First-principles data

With HSE06 hybrid DFT, we obtain for Zn2Hg2MgTe5 (100) (I-4m2) (6.7 Å thin film) a surface formation energy of 0.24 J/m2.

Calculations on NiRu4Si5 (100) (C2/m) (11.7 Å thin film) with DFT-LDA (remark: doubtful: it includes the strain energy of another functional's geometry) yield a surface formation energy of 1.96 J/m2.

With PET-OMat-S (machine-learned potential), we obtain for TiBa2S3Se (010) (Immm) (12.2 Å thin film) a surface formation energy of 0.34 J/m2.

With DFT (PBEsol), we obtain for PdMoV2 (110) (P4/mmm) (8.7 Å thin film) a surface formation energy of 2.39 J/m2.